Compound; Symmetry; Case; Method; Remark; Result
CoSi (cobalt monosilicide); P2_13, cubic; unsupported 1.1-nm-thick nanosheet with (100) faces, made, 20 atomic layers, Co/Si termination on both surfaces, each cut 0.87 Å above the next Co/Si layer, ordered O adlayer on the top surface at 5.2 atoms/nm², T = 300 K, transport along the lower-conductance in-plane <100> direction; r²SCAN; "not checked against measurements; magnetic here, unlike the bulk, perhaps spuriously; for the clean film: functionals differ widely on its moments"; ballistic conductance ratio G/G_clean (same crystallographic direction) 0.894
Langmuir–Hinshelwood step Al(CH3)2* + MoOCl4* → Al(CH3)2Cl* + MoOCl3* on Mo(321); -; -; optB88-vdW//rev-vdW-DF2; this method puts whole depositions too far uphill; ΔE_rxn (species adsorbed separately) -0.97 eV
amorphous SiO2 with 4.1 OH per 100 Å² of surface; -; "reaction Hthd → thd* + H* (by O-H scission, opening one of the surface's Si-O bonds; Hthd = 2,2,6,6-tetramethyl-3,5-heptanedione (enol)), supercell area of 1.45 nm²"; rev-vdW-DF2//r²SCAN+rVV10; "not checked against measurements; one patch of a glass that a learned potential made; the slab has a lower form"; energy of the adsorbed products relative to the separated reactants, with surface annealing -0.41 eV
4H-SiC; P63mc; Li on Si's site, 4H polytype, quasi-cubic (k) Si site, neutral, 3 unpaired electrons, averaged over directions; r²SCAN + T-matrix and Boltzmann transport; "this method missed its lab check; leaves out scattering by the defect's spin or reorientation; the change in the bonds probably reaches beyond the atoms calculated; rough, as it's largely extrapolated to long waves"; 300 K lattice thermal conductivity at a defect density of 1E21 cm-3 70.3 W/m·K
β-Si3N4(0001) with 6.0 NH2 and 6.0 NH per nm², after adsorbing 2.7 HF per nm²; -; removal of one surface atom as NH3(g), cell area 1.50 nm²; r²SCAN+rVV10; "not checked against measurements; an upper bound"; removal energy of the most easily removed site found, with surface species providing any ligands 0.57 eV
Al2O3 (amorphous, 7.2 surface F per nm²); -; reaction MoOCl4 → MoOCl3* + Cl*, supercell area of 1.11 nm²; HSE06-D3(BJ)//r²SCAN+rVV10; "not checked against measurements; one patch of a glass that a learned potential made; the slab has a lower form"; reaction energy to the adsorbed products, relative to the separated reactants -1.32 eV
structurally distorted (100)-oriented cubic TaN with a bare surface; -; "surface Ta atom (bonded to 5 N, and to C of the adsorbate; 0.6 Å below the adsorbate-free surface's top heavy atom) beside intact adsorbed pyridine, θ = 0.65 nm⁻²"; PBEsol ΔSCF on r²SCAN+rVV10 geometries; "its lab check passed, but had no case like this; the thin slab distorts; the surface is metastable, as it has a lower form; the slab is probably too thin, so it may be 0.4 eV off"; Ta 4f7/2 core-level shift with respect to the substrate line -0.21 eV
Al diffusion along the coincidence interface of Cu(111) with N-terminated WC-type TaN(0001); -; matched at 4:3 surface cells, rotated by 30°, TaN strained by -0.6% and -0.6%; RPBE; "the same calculation in r2SCAN missed its lab check; an idealized interface"; "migration barrier of the Al_Cu–V_Cu complex in the [-101] direction 0.59 eV; migration barrier of the Al_Cu–V_Cu complex in the [1-21] direction 0.59 eV"